Simulation summary

r2SCAN on r2SCAN+rVV10 geometries gives a surface Mo atom (bonded to 2 O and 10 Mo, and to O of the adsorbate; 1.1 Å below the adsorbate-free surface's top heavy atom) beside intact adsorbed acetic acid on Mo(110) surface with a 1/2 ML (2×1) oxygen overlayer in threefold sites (adsorbed at a surface density of 0.89 × 10¹⁴ per cm²) a Bader atomic charge q(Mo) in the electronic ground state of 0.76 e and a q_Bader(Mo) with the core hole (hole charge included) of 0.29 e.